When the [Co(C2F3O2)(H2O)5]⁺ cation in water (octahedral, quartet, ligand bound by 1 carboxyl O; ligand, in any protonation state: trifluoroacetate) is calculated with B3LYP-D4/C-PCM with no outer waters, the internuclear distance between the most positively charged H and the O bonded to it is 0.971 Å, the zero-point energy is 395.9 kJ/mol and the number of atoms directly bonded to the cobalt atom is 6.
When the aqueous [Fe(H3SiO4)(H2O)5]²⁺ ion (octahedral, sextet, ligand bound by 1 O, protonated at O ×3; ligand, in any protonation state: silicate) is calculated with B3LYP-D4/C-PCM with no outer waters, the internuclear distance between the most positively charged H and the O bonded to it is 0.973 Å, the zero-point energy is 451.2 kJ/mol and the number of atoms directly bonded to the iron atom is 6.
When the water-solvated [WO(HO2)(H2O2)(O2)(OH)] complex (roughly pentagonal bipyramidal, singlet, ligand bound by 3 O and 2 OH, protonated at O and coordinated O ×2; ligand, in any protonation state: peroxide) is calculated with B3LYP-D4/C-PCM with no outer waters, the internuclear distance between the most positively charged H and the O bonded to it is 0.977 Å, the zero-point energy is 180.2 kJ/mol and the number of atoms directly bonded to the tungsten atom is 7.
When the aqueous C5H10NO2⁺ ion (singlet, protonated at amine N and carboxyl O; ligand, in any protonation state: L-prolinate) is calculated with B3LYP-D4/C-PCM with no outer waters, the internuclear distance between the most positively charged H and the O bonded to it is 0.978 Å and the zero-point energy is 415.8 kJ/mol.
When the aqueous [La(OH)(H2O)7]²⁺ ion (spin singlet, dodecahedral coordination) is calculated with B3LYP-D4/C-PCM with no outer waters, the internuclear distance between the most positively charged H and the O bonded to it is 0.970 Å, the zero-point energy is 459.0 kJ/mol and the number of atoms directly bonded to the lanthanum atom is 8.
When aqueous [Cu(C6H5O7)(H2O)3]⁻ (octahedral, doublet, ligand bound by 1 alcohol OH and 2 carboxyl O, protonated at coordinated alcohol O; ligand, in any protonation state: citrate) is calculated with B3LYP-D4/C-PCM with no outer waters, the internuclear distance between the most positively charged H and the O bonded to it is 0.972 Å, the zero-point energy is 501.4 kJ/mol and the number of atoms directly bonded to the copper atom is 6.
When aqueous [Ru(NO3)(OH)(H2O)4] (octahedral, singlet, ligand bound by 1 O; ligand, in any protonation state: nitrate) is calculated with B3LYP-D4/C-PCM with no outer waters, the internuclear distance between the most positively charged H and the O bonded to it is 0.972 Å, the zero-point energy is 339.1 kJ/mol and the number of atoms directly bonded to the ruthenium atom is 6.
We ran B3LYP-D4/C-PCM with no outer waters on the water-solvated [Hg(C2O4)(H2O)3] complex (distorted square pyramidal, singlet, ligand bound by 2 carboxyl O; ligand, in any protonation state: oxalate) and found that its internuclear distance between the most positively charged H and the O bonded to it is 0.973 Å, its zero-point energy is 253.9 kJ/mol and its number of atoms directly bonded to the mercury atom is 5.
When aqueous [Co(C5H8NO2)(H2O)4]⁺ (octahedral, quartet, ligand bound by 1 amine N and 1 carboxyl O; ligand, in any protonation state: L-prolinate) is calculated with B3LYP-D4/C-PCM with no outer waters, the internuclear distance between the most positively charged H and the O bonded to it is 0.971 Å, the zero-point energy is 609.8 kJ/mol and the number of atoms directly bonded to the cobalt atom is 6.
When the [La(C4H4O6)(H2O)7]⁺ cation in water (capped square antiprismatic, singlet, ligand bound by 2 carboxyl O, protonated at alcohol O ×2; ligand, in any protonation state: L-tartrate) is calculated with B3LYP-D4/C-PCM with no outer waters, the internuclear distance between the most positively charged H and the O bonded to it is 0.970 Å, the zero-point energy is 676.7 kJ/mol and the number of atoms directly bonded to the lanthanum atom is 9.
We ran B3LYP-D4/C-PCM with no outer waters on aqueous [Ru(HO2)2(H2O)4]⁺ (octahedral, doublet, ligand bound by 2 O, protonated at O ×2; ligand, in any protonation state: peroxide) and found that its internuclear distance between the most positively charged H and the O bonded to it is 0.972 Å, its zero-point energy is 357.1 kJ/mol and its number of atoms directly bonded to the ruthenium atom is 6.
When the water-solvated [Ta(H2P2O7)(OH)3(H2O)] complex (distorted octahedral, singlet, ligand bound by 2 phosphoryl O, protonated at phosphoryl O ×2; ligand, in any protonation state: pyrophosphate) is calculated with B3LYP-D4/C-PCM with no outer waters, the internuclear distance between the most positively charged H and the O bonded to it is 0.975 Å, the zero-point energy is 307.1 kJ/mol and the number of atoms directly bonded to the tantalum atom is 6.
We ran B3LYP-D4/C-PCM with no outer waters on aqueous [RuO3(OH)(H2O)]⁻ (trigonal bipyramidal, triplet) and found that its internuclear distance between the most positively charged H and the O bonded to it is 0.973 Å, its zero-point energy is 121.7 kJ/mol and its number of atoms directly bonded to the ruthenium atom is 5.
When aqueous [Cd(NH2OH)(H2O)5]²⁺ (octahedral, singlet, ligand bound by 1 amine N, protonated at O on N; ligand, in any protonation state: hydroxylamine) is calculated with B3LYP-D4/C-PCM with no outer waters, the internuclear distance between the most positively charged H and the O bonded to it is 0.971 Å, the zero-point energy is 426.3 kJ/mol and the number of atoms directly bonded to the cadmium atom is 6.
When the [Ru(C7H6N2)(H2O)5]³⁺ complex in water (octahedral, doublet, ligand bound by 1 ring N, protonated at ring N; ligand, in any protonation state: benzimidazole) is calculated with B3LYP-D4/C-PCM with no outer waters, the internuclear distance between the most positively charged H and the O bonded to it is 0.974 Å, the zero-point energy is 658.4 kJ/mol and the number of atoms directly bonded to the ruthenium atom is 6.
We ran B3LYP-D4/C-PCM with no outer waters on the aqueous [Al(C3H7NO2)(OH)(H2O)4]²⁺ ion (octahedral, singlet, ligand bound by 1 carboxyl O, protonated at amine N; ligand, in any protonation state: L-alaninate) and found that its internuclear distance between the most positively charged H and the O bonded to it is 0.972 Å, its zero-point energy is 593.6 kJ/mol and its number of atoms directly bonded to the aluminum atom is 6.
When aqueous [In(C2H8N2)(OH)(H2O)3]²⁺ (octahedral, singlet, ligand bound by 2 amine N; ligand, in any protonation state: ethylenediamine) is calculated with B3LYP-D4/C-PCM with no outer waters, the internuclear distance between the most positively charged H and the O bonded to it is 0.973 Å, the zero-point energy is 526.9 kJ/mol and the number of atoms directly bonded to the indium atom is 6.
We ran B3LYP-D4/C-PCM with no outer waters on the water-solvated [Mg(C2O4)(H2O)4] complex (octahedral, singlet, ligand bound by 2 carboxyl O; ligand, in any protonation state: oxalate) and found that its internuclear distance between the most positively charged H and the O bonded to it is 0.971 Å, its zero-point energy is 322.3 kJ/mol and its number of atoms directly bonded to the magnesium atom is 6.
We ran B3LYP-D4/C-PCM with no outer waters on aqueous [TiO(H2PO4)2(H2O)3] (distorted octahedral, singlet, ligand bound by 2 phosphoryl O, protonated at phosphoryl O ×4; ligand, in any protonation state: phosphate) and found that its internuclear distance between the most positively charged H and the O bonded to it is 0.971 Å, its zero-point energy is 411.7 kJ/mol and its number of atoms directly bonded to the titanium atom is 6.
We ran B3LYP-D4/C-PCM with no outer waters on the [In(C6H5N3)(H2O)5]³⁺ complex in water (octahedral, singlet, ligand bound by 1 ring N, protonated at ring N; ligand, in any protonation state: benzotriazole) and found that its internuclear distance between the most positively charged H and the O bonded to it is 0.974 Å, its zero-point energy is 613.0 kJ/mol and its number of atoms directly bonded to the indium atom is 6.
We ran B3LYP-D4/C-PCM with no outer waters on the [Ru(C4H4O6)(H2O)4]⁺ cation in water (octahedral, doublet, ligand bound by 1 alcohol O and 1 carboxyl O, protonated at alcohol O and carboxyl O; ligand, in any protonation state: L-tartrate) and found that its internuclear distance between the most positively charged H and the O bonded to it is 0.973 Å, its zero-point energy is 513.9 kJ/mol and its number of atoms directly bonded to the ruthenium atom is 6.
When aqueous [Mg(NH3)(OH)(H2O)4]⁺ (octahedral, singlet) is calculated with B3LYP-D4/C-PCM with no outer waters, the internuclear distance between the most positively charged H and the O bonded to it is 0.970 Å, the zero-point energy is 381.6 kJ/mol and the number of atoms directly bonded to the magnesium atom is 6.
We ran B3LYP-D4/C-PCM with no outer waters on aqueous [Co(C2H3N3)(H2O)5]²⁺ (octahedral, quartet, ligand bound by 1 ring N, protonated at ring N; ligand, in any protonation state: 1,2,3-triazole) and found that its internuclear distance between the most positively charged H and the O bonded to it is 0.971 Å, its zero-point energy is 485.2 kJ/mol and its number of atoms directly bonded to the cobalt atom is 6.
When the [Ga(NH2OH)(H2O)5]³⁺ complex in water (octahedral, singlet, ligand bound by 1 O on N, protonated at amine N; ligand, in any protonation state: hydroxylamine) is calculated with B3LYP-D4/C-PCM with no outer waters, the internuclear distance between the most positively charged H and the O bonded to it is 0.974 Å, the zero-point energy is 449.8 kJ/mol and the number of atoms directly bonded to the gallium atom is 6.